Computed values

r2SCAN predicts that Ga2Al3As3Sb2 (I-4m2) has an electron effective mass of 0.11 mₑ. r2SCAN gives a neutral vacant Te site (4-fold site) in Sc₃Te₄ (Pbam) (28-atom cell) an average displacement of first-nearest-neighbor atoms away from the defect site of 0.033 Å and a greatest distance moved by any host atom of 0.059 Å. vdW-DF-C09 predicts that Ca₈PN₄ (001) (F4̄3m) (10.5 Å film) has an E_vac − E_VBM of 0.99 eV. SevenNet-l3i5 (machine-learned potential) predicts that V₃Rh₅ (Amm2) has a cell volume per atom of 13.9 Å³/atom. vdW-DF-cx gives MgZrCo (Cmcm) a cell volume per atom of 18.2 Å³/atom. r2SCAN predicts that the (101) surface of Cu2O (P43212) (3.5 Å film) has a workfunction of 4.91 eV. In experiments on Cu2O (Pn-3m), the work function is 5.15 eV (photoemission). PET-OMat-S (machine-learned potential) predicts that Pd₄Ag (101̄1) (R3̄m) (4.8 Å film) has an E_surf of 1.39 J m⁻². HISS predicts that the (110) surface of Pb2CdSeTe2 (C2/m) (8.3 Å film) has an E_vac − E_VBM of 5.29 eV. PBEsol gives HfRhSi (Pnma) an incompressibility of 205 GPa. PBEsol gives Ca substituting for Te in TeO3 (R-3c) (1 in 8) an energy of substitution of 2.88 eV. LDA predicts that RbNbI₆ (R3̄) has a cell volume per atom of 35.9 Å³/atom. PBEsol0 predicts that a neutral O interstitial in KVS₂O₈ (R3̄) (36-atom cell) has a calculated E_LUMO − E_HOMO of 1.607 eV, a total magnetization of the cell of 4 μB and a maximum local spin moment of 1.597 μB. SevenNet-l3i5 (machine-learned potential) gives Y6Pd4MgGa (I4/mmm) a shear modulus (VRH average) of 16.82 GPa, an E_Hill of 46.67 GPa, a frequency of the highest optical mode at Γ in the computed cell of 207.2 cm-1, a mixing energy relative to Y₃Pd₂Mg and Y₃Pd₂Ga in the P4/mmm structure of 1.675 meV/atom, a Voigt-Reuss-Hill Poisson ratio ν_VRH of 0.388 and a longitudinal sound speed in the polycrystalline material of 3.791 km/s. LDA predicts that Ge on the Sn site in a sheet of SnPtO₄ (16.7% Ge) has a conduction band minimum below the vacuum level of 5.77 eV. BEEF-vdW predicts that B on the C site in GdCoC (P4₂/mmc) (1 in 8) (remark: doubtful) has an average DOS within approximately ±0.4 eV of the Fermi level of 0.697 states/eV per atom, a spin polarization around the Fermi energy of 27.80 %, a total magnetization of the cell of 52.7 μB and a maximum local spin moment of 6.799 μB. PBEsol predicts that a (100) surface slab of Sr₂In₂O₅ (about 14 Å thick (on the ordered crystal's own axes), with Pb for the outermost Sr) has a conduction band minimum below the vacuum level of 3.13 eV.